rev-vdW-DF2 gives the reaction CH2NH* → CH2N* + H* on Co(0001) (remark: this method missed its lab check) an ETS − EIS, with the adsorbed reactant as initial state of 0.72 eV and an ETS − E(gas-phase reactant) of -0.81 eV.
HSE06 on r2SCAN geometries predicts that an O atom (neighbours Zn at 2.02 Å (which has 5 O), In at 2.13 Å (5 O), In at 2.17 Å (6 O), In at 2.18 Å (6 O); 2.68 Å from the defect) at interstitial H (charge 0; as H on metal; nearest metals In at 2.0 Å, In at 2.1 Å, Zn at 3.1 Å, In at 3.2 Å and In at 3.5 Å) in amorphous In-Zn oxide (In:Zn = 5:1) (remark: a learned potential made the glass; the structure isn't a minimum in HSE06; this form is never the stable one in HSE06) has a s-channel spin population in the atom's projector augmented-wave sphere of 0.002 electrons and a p-electron spin moment of the atom within its PAW sphere of 0.050 electrons.
HSE gives the C-F pair (C_Si–F_O) in α-quartz silicon(IV) oxide (charge 0, spin 1/2, about C1 symmetry, nucleus: O with 1 C at 1.37 Å and 1 Si at 1.64 Å, 1.37 Å from the atom with the most spin) a ¹⁷O A-tensor eigenvalue of smallest magnitude of 8.68 MHz, a ¹⁷O HFC principal value Aii (second largest in magnitude) of 9.26 MHz, a ¹⁷O A-tensor eigenvalue of largest magnitude of -42.9 MHz and a core correction A1c to the ¹⁷O Fermi-contact hyperfine coupling of 12.6 MHz.
ωB97M-V/SMD//B3LYP-D4 gives the aqueous cleavage of the Ge-Ge bond of Ge(GeH3)2(OH)-GeH3 (a cluster model of germanium) by water (3 further explicit waters, in pure water, direct path with no adduct) (remark: this method missed its lab check; no saddle was found, so a constrained structure stands in for it) an electronic energy of the first transition state relative to the separated reactants (Ge-O forms and Ge-Ge breaks) of 97.8 kJ/mol.